Simulation summary

Na$_2$TlCl$_3$ in Pmc2$_1$ by r2SCAN+rVV10 => electron density of states mass 0.97 m_e, effective density of conduction states at 300 K 2.4e+19 per cm³, distance to the next conduction band 0.79 eV, hole mass 1.8 m_e, hole density of states mass 1.6 m_e, effective density of valence states at 300 K 5.2e+19 per cm³
AgAlCl$_5$ in C2/c by r2SCAN+rVV10 => electron density of states mass 7.0 m_e, effective density of conduction states at 300 K 4.7e+20 per cm³, distance to the next conduction band of its spin 0.00 eV, hole mass 7.6 m_e, hole density of states mass 8.9 m_e, effective density of valence states at 300 K 6.7e+20 per cm³
Cs$_2$La$_2$TeS$_3$ in P3m1 by r2SCAN+rVV10 => electron density of states mass 1.4 m_e, effective density of conduction states at 300 K 4.3e+19 per cm³, distance to the next conduction band 0.27 eV, hole mass 1.3 m_e, hole density of states mass 2.6 m_e, effective density of valence states at 300 K 1.1e+20 per cm³
FrRbTeF$_6$ in P3 by r2SCAN meta-GGA => electron density of states mass 12 m_e, effective density of conduction states at 300 K 1e+21 per cm³, distance to the next conduction band 0.27 eV, hole mass 8.2 m_e, hole density of states mass 12 m_e, effective density of valence states at 300 K 1.1e+21 per cm³
CsMgGaBr$_4$ in P2$_1$/m by r2SCAN+rVV10 => electron density of states mass 2.5 m_e, effective density of conduction states at 300 K 1e+20 per cm³, distance to the next conduction band 0.07 eV, hole mass 1.2 m_e, hole density of states mass 2.7 m_e, effective density of valence states at 300 K 1.1e+20 per cm³
Gd$_3$CBr$_5$ in P$\bar{1}$ by r2SCAN+rVV10 => electron density of states mass 5.4 m_e, effective density of conduction states at 300 K 3.1e+20 per cm³, distance to the next conduction band of its spin 0.18 eV, hole mass 1.7 m_e, hole density of states mass 2.8 m_e, effective density of valence states at 300 K 1.2e+20 per cm³
C7H3BaNO4 in C2/c by r2SCAN+rVV10 => electron density of states mass 5.3 m_e, effective density of conduction states at 300 K 3.1e+20 per cm³, distance to the next conduction band 0.00 eV, hole mass 15 m_e, hole density of states mass 11 m_e, effective density of valence states at 300 K 9.4e+20 per cm³
CaGa2As2 in R-3m by r2SCAN meta-GGA => electron density of states mass 0.51 m_e, effective density of conduction states at 300 K 9.1e+18 per cm³, distance to the next conduction band 0.46 eV, hole mass 0.11 m_e, hole density of states mass 0.16 m_e, effective density of valence states at 300 K 1.6e+18 per cm³
Na2H2Te in C2/c by r2SCAN meta-GGA => electron density of states mass 0.60 m_e, effective density of conduction states at 300 K 1.2e+19 per cm³, distance to the next conduction band 0.84 eV, hole mass 1.7 m_e, hole density of states mass 4.3 m_e, effective density of valence states at 300 K 2.2e+20 per cm³
KNa$_2$CuO$_2$ in I4mm by r2SCAN meta-GGA => electron density of states mass 0.83 m_e, effective density of conduction states at 300 K 1.9e+19 per cm³, distance to the next conduction band 2.66 eV, hole mass 4.0 m_e, hole density of states mass 11 m_e, effective density of valence states at 300 K 9.7e+20 per cm³
C12H9ClN4OS in P-1 by r2SCAN+rVV10 => electron density of states mass 7.1 m_e, effective density of conduction states at 300 K 4.8e+20 per cm³, distance to the next conduction band 0.09 eV, hole density of states mass 18 m_e, effective density of valence states at 300 K 2e+21 per cm³, distance to the next valence band 0.13 eV
Ba2AgN in R3m, #160 by r2SCAN+rVV10 => electron density of states mass 0.35 m_e, effective density of conduction states at 300 K 5.1e+18 per cm³, distance to the next conduction band 0.57 eV, hole mass 0.73 m_e, hole density of states mass 4.2 m_e, effective density of valence states at 300 K 2.1e+20 per cm³
Ba6Bi4O in P4/mnc by r2SCAN+rVV10 => electron density of states mass 0.79 m_e, effective density of conduction states at 300 K 1.8e+19 per cm³, distance to the next conduction band of its spin 0.13 eV, hole mass 1.5 m_e, hole density of states mass 3.2 m_e, effective density of valence states at 300 K 1.4e+20 per cm³
LaBi2O4Cl in P4/mmm by r2SCAN meta-GGA => electron density of states mass 0.33 m_e, effective density of conduction states at 300 K 4.7e+18 per cm³, distance to the next conduction band 2.20 eV, hole mass 1.2 m_e, hole density of states mass 2.2 m_e, effective density of valence states at 300 K 8e+19 per cm³
Ba$_3$HfTa$_4$O$_{15}$ in Pc by r2SCAN meta-GGA => electron density of states mass 2.8 m_e, effective density of conduction states at 300 K 1.1e+20 per cm³, distance to the next conduction band 0.00 eV, hole mass 3.7 m_e, hole density of states mass 7.5 m_e, effective density of valence states at 300 K 5.1e+20 per cm³
Rb$_3$Sm(BO$_3$)$_2$ in P$\bar{3}$m1 by r2SCAN meta-GGA => electron density of states mass 0.56 m_e, effective density of conduction states at 300 K 1e+19 per cm³, distance to the next conduction band 1.77 eV, hole mass 2.5 m_e, hole density of states mass 4.1 m_e, effective density of valence states at 300 K 2.1e+20 per cm³
AgZn$_2$AlTe$_4$ in I$\bar{4}$2m by r2SCAN+rVV10 => electron density of states mass 0.13 m_e, effective density of conduction states at 300 K 1.2e+18 per cm³, distance to the next conduction band 0.72 eV, hole mass 0.57 m_e, hole density of states mass 0.79 m_e, effective density of valence states at 300 K 1.8e+19 per cm³
NaBrF2 in P63/mmc by r2SCAN meta-GGA => electron density of states mass 0.97 m_e, effective density of conduction states at 300 K 2.4e+19 per cm³, distance to the next conduction band 0.79 eV, hole mass 2.7 m_e, hole density of states mass 5.0 m_e, effective density of valence states at 300 K 2.8e+20 per cm³
Li$_3$Tl$_3$PtO$_8$ in R$\bar{3}$m by r2SCAN meta-GGA => electron density of states mass 0.57 m_e, effective density of conduction states at 300 K 1.1e+19 per cm³, distance to the next conduction band 1.86 eV, hole mass 3.8 m_e, hole density of states mass 5.4 m_e, effective density of valence states at 300 K 3.1e+20 per cm³
Rb$_2$Cu$_2$PdBr$_6$ in C2/m by r2SCAN+rVV10 => electron density of states mass 4.7 m_e, effective density of conduction states at 300 K 2.5e+20 per cm³, distance to the next conduction band 2.92 eV, hole mass 3.9 m_e, hole density of states mass 4.8 m_e, effective density of valence states at 300 K 2.6e+20 per cm³
NaMgBeF5 in C2/c by r2SCAN meta-GGA => electron density of states mass 0.59 m_e, effective density of conduction states at 300 K 1.1e+19 per cm³, distance to the next conduction band 3.33 eV, hole mass 16 m_e, hole density of states mass 23 m_e, effective density of valence states at 300 K 2.7e+21 per cm³
cubic double perovskite Ba$_2$LuOsO$_6$ by r2SCAN meta-GGA => electron density of states mass 1.5 m_e, effective density of conduction states at 300 K 4.6e+19 per cm³, distance to the next conduction band of its spin 0.62 eV, hole mass 2.3 m_e, hole density of states mass 3.5 m_e, effective density of valence states at 300 K 1.6e+20 per cm³
Rb2Np(PO4)2 in P-3 by r2SCAN meta-GGA => electron density of states mass 27 m_e, effective density of conduction states at 300 K 3.4e+21 per cm³, distance to the next conduction band of its spin 0.05 eV, hole mass 33 m_e, hole density of states mass 21 m_e, effective density of valence states at 300 K 2.4e+21 per cm³
Rb4Mn3SnCl12 in Im-3m by r2SCAN+U+rVV10 => electron density of states mass 3.4 m_e, effective density of conduction states at 300 K 1.5e+20 per cm³, distance to the next conduction band of its spin 0.00 eV, hole mass 2.2 m_e, hole density of states mass 2.6 m_e, effective density of valence states at 300 K 1e+20 per cm³
Zn$_2$Fe$_7$O$_{12}$ in I4$_1$/amd by r2SCAN+U => electron density of states mass 1.1 m_e, effective density of conduction states at 300 K 2.8e+19 per cm³, distance to the next conduction band of its spin 0.02 eV, distance to the conduction bottom of the other spin 1.93 eV, hole mass 6.0 m_e, hole density of states mass 3.8 m_e
RbSbF$_6$ in R$\bar{3}$ by r2SCAN meta-GGA => electron density of states mass 0.84 m_e, effective density of conduction states at 300 K 1.9e+19 per cm³, distance to the next conduction band 4.97 eV, hole mass 27 m_e, hole density of states mass 39 m_e, effective density of valence states at 300 K 6.2e+21 per cm³
HgZnTe2 in R3m by r2SCAN+rVV10 => electron density of states mass 0.045 m_e, effective density of conduction states at 300 K 2.4e+17 per cm³, distance to the next conduction band 1.07 eV, hole mass 0.41 m_e, hole density of states mass 0.99 m_e, effective density of valence states at 300 K 2.5e+19 per cm³
Eu(CO$_3$)F in C2 by r2SCAN meta-GGA => electron density of states mass 14 m_e, effective density of conduction states at 300 K 1.3e+21 per cm³, distance to the next conduction band of its spin 0.11 eV, distance to the conduction bottom of the other spin 4.19 eV, hole mass 13 m_e, hole density of states mass 9.8 m_e
CaReO$_4$ in Pbcn by r2SCAN meta-GGA => electron density of states mass 2.5 m_e, effective density of conduction states at 300 K 1e+20 per cm³, distance to the next conduction band of its spin 0.00 eV, distance to the conduction bottom of the other spin 0.22 eV, hole mass 3.8 m_e, hole density of states mass 5.5 m_e
Rb2Cu2NiF6 in C2/m by r2SCAN+U => electron density of states mass 0.75 m_e, effective density of conduction states at 300 K 1.6e+19 per cm³, distance to the next conduction band of its spin 0.81 eV, hole mass 5.7 m_e, hole density of states mass 9.3 m_e, effective density of valence states at 300 K 7.2e+20 per cm³
Zn$_2$GaAsO$_6$ in C2/c by r2SCAN meta-GGA => electron density of states mass 0.27 m_e, effective density of conduction states at 300 K 3.5e+18 per cm³, distance to the next conduction band 2.61 eV, hole mass 3.6 m_e, hole density of states mass 13 m_e, effective density of valence states at 300 K 1.2e+21 per cm³
CuCrZrS$_4$ in Imma by r2SCAN meta-GGA => electron density of states mass 0.29 m_e, effective density of conduction states at 300 K 3.9e+18 per cm³, distance to the next conduction band of its spin 0.18 eV, hole mass 0.81 m_e, hole density of states mass 1.3 m_e, effective density of valence states at 300 K 3.5e+19 per cm³